Simulation summary

According to r²SCAN, an O atom (bonded to 2 In and 1 Ga; 3.95 Å from the defect) at interstitial H (charge +1; as a hydroxyl; nearest metals Ga at 2.4 Å, In at 2.6 Å, In at 2.6 Å, In at 2.7 Å and In at 2.9 Å) in indium gallium oxide (amorphous, 1 In per 1 Ga) (remark: such values missed their lab check; a learned potential made the glass; the sign means little, as η is near 1) has a ¹⁷O C_Q of 2.61 MHz and an EFG asymmetry parameter η of 0.95.